Simulation summary

r2SCAN run on hafnium tantalum vanadium boride (HfTaVB6) in P63/mmc finished: ΔH_f = -0.81 eV atom⁻¹
r2SCAN run on PdPb2 intermetallic in I4/mcm finished: ΔH_f = -0.22 eV atom⁻¹
r2SCAN run on Ba2Pd3Zn14 intermetallic in R3m finished: ΔH_f = -0.30 eV atom⁻¹
r2SCANh run on Ra2TeF2 in I4/mmm finished: ΔH_f = -3.30 eV atom⁻¹
HSE06 run on KAl(SO4)2 in C2/m finished: ΔH_f = -1.98 eV atom⁻¹
r2SCAN run on Mn5GeO8 in Imm2 finished: ΔH_f = -1.92 eV atom⁻¹
r2SCAN run on FrCeV2O7 in R3m finished: ΔH_f = -2.87 eV atom⁻¹
r2SCAN+U+rVV10 run on vanadium technetium bromide (VTcBr6) in R-3 finished: ΔH_f = -0.75 eV atom⁻¹
r2SCAN+U+rVV10 run on TiBr2F in Immm finished: ΔH_f = -2.22 eV atom⁻¹
r2SCAN run on barium osmium oxide (BaOs2O6) in Cmmm finished: ΔH_f = -1.61 eV atom⁻¹
r2SCAN run on cesium thallium molybdenum oxide (Cs3TlMo2O8) in P-3m1 finished: ΔH_f = -2.09 eV atom⁻¹
r2SCAN run on potassium ruthenium niobium oxide (K2RuNbO6) in P4/mmm finished: ΔH_f = -2.07 eV atom⁻¹
HSE06 run on SrBeP4O12 in C2 finished: ΔH_f = -2.48 eV atom⁻¹
r2SCAN run on LaFe2Si2 in I4/mmm, no spin finished: ΔH_f = -0.42 eV atom⁻¹
r2SCAN+rVV10 run on rubidium copper chromium fluoride (RbCuCrF6) in C2 finished: ΔH_f = -2.74 eV atom⁻¹
r2SCAN run on Li2Ni3VO8 in R3m finished: ΔH_f = -1.64 eV atom⁻¹
r2SCAN run on palladium platinum tin germanide (Pd3Pt3Sn2Ge) in P-62m finished: ΔH_f = -0.49 eV atom⁻¹
r2SCAN+rVV10 run on TlSbS2 (thallium antimony sulfide) in P-1 finished: ΔH_f = -0.40 eV atom⁻¹
HSE06 run on AlHTe in Pmn21 finished: ΔH_f = -0.31 eV atom⁻¹
r2SCAN run on elpasolite-type (NH4)2NaFeF6 finished: ΔH_f = -1.56 eV atom⁻¹
r2SCAN run on lithium beryllium nitride (LiBeN) in P21/c finished: ΔH_f = -0.96 eV atom⁻¹
r2SCANh run on TiVF6 in Fm-3m finished: ΔH_f = -3.62 eV atom⁻¹
r2SCAN run on La3Al intermetallic in Cmcm finished: ΔH_f = -0.18 eV atom⁻¹
PBE run on Ca2MgWO6 (calcium magnesium tungstate) in P21/c finished: ΔH_f = -2.75 eV atom⁻¹